Simulation summary

According to r2SCAN+rVV10, a (11-1)-oriented surface of BaSr$_{3}$Ag$_{4}$Bi$_{4}$ in #10 has a surface energy per unit area of 0.69 J m-2.
At the r2SCAN+rVV10 level, the (100) surface of AgAsSe in Pnma shows a surface energy per unit area of 0.37 J m-2.
At the r2SCAN level, the (21-31) surface of Pd7B3 in P63mc shows a surface energy per unit area of 1.60 J m-2.
According to r2SCAN, a (10-17)-oriented surface of AcNi$_{2}$Ge in #166 (spin polarization neglected) has a surface energy per unit area of 1.21 J m-2.
According to r2SCAN+rVV10, a (10-13)-oriented surface of Cs$_{3}$Eu$_{2}$F$_{9}$ in #164 (remark: perhaps lowered by a distortion) has a surface energy per unit area of 0.28 J m-2.
According to r2SCAN+rVV10, a (110)-oriented surface of MnS$_{2}$ in #58 has a surface energy per unit area of 0.44 J m-2.
At the r2SCAN level, a (111)-oriented surface of LiBa$_{2}$BrO$_{6}$ in #225 (remark: may be polar) shows a surface energy per unit area of 0.79 J m-2.
At the r2SCAN+U level, a (001)-oriented surface of NiFe$_{2}$O$_{4}$ in #12 shows a surface energy per unit area of 1.29 J m-2.
According to r2SCAN, a (001)-oriented surface of Tl$_{2}$Ge$_{2}$S$_{5}$ in #15 has a surface energy per unit area of 0.13 J m-2.
At the r2SCAN level, the (010) surface of Cs5AgS2 in P21/c shows a surface energy per unit area of 0.16 J m-2.
At the r2SCAN level, a (01-15)-oriented surface of NbCr$_{4}$C$_{3}$ in #166 shows a surface energy per unit area of 2.06 J m-2.
At the r2SCAN level, a (01-12)-oriented surface of SrTh$_{2}$H$_{6}$ in #164 shows a surface energy per unit area of 0.97 J m-2.
According to r2SCAN, a (010)-oriented surface of MnCo$_{3}$NiAl$_{4}$ in #65 has a surface energy per unit area of 2.06 J m-2.
At the r2SCAN level, a (210)-oriented surface of antiperovskite Ca$_{3}$SnO shows a surface energy per unit area of 1.09 J m-2.
According to r2SCAN, a (111)-oriented surface of Mn$_{2}$CoAlC in #123 has a surface energy per unit area of 1.96 J m-2.
According to r2SCAN+rVV10, a (10-14)-oriented surface of HgReCl$_{6}$ in #146 (remark: may be polar) has a surface energy per unit area of 0.29 J m-2.
At the r2SCAN level, a (100)-oriented surface of Cu$_{5}$In$_{3}$ in #25 shows a surface energy per unit area of 0.90 J m-2.
According to r2SCAN, the (102) surface of VP in I41md has a surface energy per unit area of 2.24 J m-2.
At the r2SCAN level, a (302)-oriented surface of pyrite-type MgTe$_{2}$ in #205 shows a surface energy per unit area of 0.42 J m-2.
According to r2SCAN, the (031) surface of CoNi4Cu in Pmmm has a surface energy per unit area of 2.04 J m-2.
According to r2SCAN, the (10-10) surface of BaZnO2 in P3121 has a surface energy per unit area of 0.98 J m-2.
According to PBEsol, the (101) surface of FeRhIn6 in Pmn21 has a surface energy per unit area of 1.04 J m-2.
At the r2SCAN level, the (0001) surface of MnAl5 in P-62m shows a surface energy per unit area of 1.04 J m-2.
At the r2SCAN level, a (211)-oriented surface of MnCoGe$_{4}$ in #87 shows a surface energy per unit area of 0.88 J m-2.